According to HSE06 on r²SCAN geometries, an O atom (bonded to 2 Ga and 1 Zn at 1.83 to 1.95 Å) in low-density a-InGaZnO4 (ρ = 5.53 g/cm³) (undefected host, quenched structure no. 5) (remark: such values missed their lab check; a learned potential made the glass) has a C_Q(¹⁷O) of 5.14 MHz.